## monoclinic AlTaO4 (space group C2/m), -2.4% (001) biaxial strain
PBEsol results
computed direct gap Eg,dir: 4.421 eV

## YAlGa2N4 (space group Cm)
HSEsol results
computed direct gap Eg,dir: 2.577 eV

## gamma-Si3N4 (space group Fd-3m), +1.8% shear strain between [001] and [110]
HSE06@PBE results
computed direct gap Eg,dir: 4.477 eV
experimental value: unstrained Si3N4 (γ, spinel, Fd-3m): band gap 5.05 eV (direct)

## monoclinic Ge7Si9 (space group Pm), +1.2% (010) biaxial strain
GFN1-xTB (tight binding) results
remark: doubtful: the gap is so narrow that the bands may be crossed or inverted
computed direct gap Eg,dir: 0.141 eV